Simulation summary

| formula | space group | case | theory | strain normal to the (0001) plane [%] |
|---|---|---|---|---|
| hexagonal Na3P | - | biaxial ε_∥ = +1%, (0001) plane | PBEsol | -0.202 |
| wurtzite InN | P63mc | +2.4% biaxial strain in the (0001) plane | PBEsol | -1.983 |
| Ca2N | R-3m | biaxial ε_∥ = -1.5%, (0001) plane | PBEsol | 0.304 |
| wurtzite BP | - | biaxial ε_∥ = -1%, (0001) plane | PBEsol | 0.128 |
| NaInSe2 | R-3m | +1.2% biaxial strain in the (0001) plane | PBEsol | -0.885 |
| Ge2STe | R3m | -0.75% biaxial strain in the (0001) plane | rev-vdW-DF2 | 0.870 |
| ordered Sc0.5In0.5N | P3m1 | biaxial ε_∥ = +3.6%, (0001) plane | PBEsol | -13.61 |
| delafossite CuRhO2 | R-3m | biaxial ε_∥ = +1.6%, (0001) plane | r2SCAN | -1.163 |
| SrMg2Sb2 | P-3m1 | +1% biaxial strain in the (0001) plane | PBEsol | -0.666 |
| GaBNP | P3m1 | biaxial ε_∥ = -1.5%, (0001) plane | PBEsol | 0.359 |
| YGaN2 | P3m1 | biaxial ε_∥ = -1%, (0001) plane | PBEsol | 1.146 |
| ordered In0.5Al0.5N | R3m | biaxial ε_∥ = -1.6%, (0001) plane | PBEsol | 0.827 |